{"compound": "Mn₂RhGa", "space_group": "F-43m, #216", "system": "neutral Ga antisite on the Mn site (next to 4 Mn and 4 Rh), 32-atom simulation cell", "method": "PBEsol", "remark": "not the ground state", "mean radial shift ⟨Δr⟩ of the defect's first neighbours (negative if inward) [Å]": -0.040, "largest atomic shift in the host crystal [Å]": 0.066}
{"compound": "Ca₂Pt₃AlGe₄", "space_group": "P-4m2, #115", "system": "neutral vacancy on the Pt sublattice (5-fold site), 30-atom simulation cell", "method": "r2SCAN", "mean radial shift ⟨Δr⟩ of the defect's first neighbours (negative if inward) [Å]": -0.124, "largest atomic shift in the host crystal [Å]": 0.207}